| Formula | Space group | Case | Method | Result |
|---|---|---|---|---|
| FePtCoNi$_{5}$ | P4/mmm | - | PBEsol | isotropic aggregate V$_{S}$ 3.095 km s⁻¹; Debye temperature derived from elastic moduli 460.3 K |
| Ca10CuAg | I4/mmm | +2.4% biaxial strain in the (110) plane | rev-vdW-DF2 | density of electronic states g(E) within roughly 0.4 eV on either side of the Fermi level 1.102 states/eV per atom |